baddeleyite (zirconia), (Mg(Zr) + C(O)) complex, charge 0, spin 1, on the O site with 3 Zr at a mean 2.09 Å, about C1 symmetry, nucleus: Zr with 6 O at 2.04 to 2.32 Å and 1 C at 2.52 Å, 2.52 Å from the atom with the most spin; PBEsol on HSE06 geometries (remark: the isotropic part lacks core polarization); ⁹¹Zr anisotropic hyperfine coupling constant b (A∥ = a + 2b): -5.09 MHz